Computed values

[r2SCAN+U+rVV10 fit to orders] Rb2NiCrCl6 (I4/mmm), transition: Néel: Curie–Weiss temperature ΘCW from exchange parameters fitted to magnetic orderings = -112 K, magnon bandwidth from energy mapping = 98 meV, magnon velocity vm by energy-mapping analysis = 24.9 km/s
[r2SCAN+rVV10 fit to orders] MnSnO3(OH) (Cc), transition: Néel: Curie–Weiss temperature ΘCW from exchange parameters fitted to magnetic orderings = -50 K, magnon bandwidth from energy mapping = 8 meV, magnon velocity vm by energy-mapping analysis = 2.8 km/s
[r2SCAN+U fit to orders] MnF3 (manganese(III) fluoride) (P312), transition: Curie: Curie–Weiss temperature ΘCW from exchange parameters fitted to magnetic orderings = 363 K, magnon bandwidth from energy mapping = 112 meV, spin-wave stiffness constant from a fit to the energies of magnetic configurations = 88 meV Å²; vs expt.: MnF3 (C2/c): Curie-Weiss temperature = 8 K
[PBE+U fit to orders] CoF3 (cobalt trifluoride) (C2/c), transition: Néel: Curie–Weiss temperature ΘCW from exchange parameters fitted to magnetic orderings = -778 K, magnon bandwidth from energy mapping = 91 meV, magnon velocity vm by energy-mapping analysis = 30.3 km/s
[r2SCAN+U fit to orders] RaV2F6 (P63/mmc), transition: Néel: Curie–Weiss temperature ΘCW from exchange parameters fitted to magnetic orderings = -812 K, magnon bandwidth from energy mapping = 89 meV, magnon velocity vm by energy-mapping analysis = 31.8 km/s
[r2SCAN+rVV10 fit to orders] spinel magnesium thiochromite, transition: Curie: Curie–Weiss temperature ΘCW from exchange parameters fitted to magnetic orderings = 187 K, magnon bandwidth from energy mapping = 53 meV, spin-wave stiffness constant from a fit to the energies of magnetic configurations = 26 meV Å²
[r2SCAN+U fit to orders] Mg2FeO3 (C2/m), transition: Curie: Curie–Weiss temperature ΘCW from exchange parameters fitted to magnetic orderings = 55 K
[r2SCAN+U+rVV10 fit to orders] Cs2FeCl5 (P4/mmm), transition: Néel: Curie–Weiss temperature ΘCW from exchange parameters fitted to magnetic orderings = -380 K, magnon bandwidth from energy mapping = 39 meV, magnon velocity vm by energy-mapping analysis = 28.8 km/s
[r2SCAN fit to orders] Ag2Fe4Se2S5 (C2), transition: Néel: Curie–Weiss temperature ΘCW from exchange parameters fitted to magnetic orderings = -2534 K
[r2SCAN+U fit to orders] Mn7O6F2 (Imm2), transition: Curie: Curie–Weiss temperature ΘCW from exchange parameters fitted to magnetic orderings = -693 K
[r2SCAN+U fit to orders] KCoCrF6 (F-43m), transition: Curie: Curie–Weiss temperature ΘCW from exchange parameters fitted to magnetic orderings = 107 K, magnon bandwidth from energy mapping = 38 meV, spin-wave stiffness constant from a fit to the energies of magnetic configurations = 44 meV Å²
[r2SCAN+U fit to orders] CrSnO4 (I41md), transition: Curie: Curie–Weiss temperature ΘCW from exchange parameters fitted to magnetic orderings = 338 K, magnon bandwidth from energy mapping = 150 meV, spin-wave stiffness constant from a fit to the energies of magnetic configurations = 217 meV Å²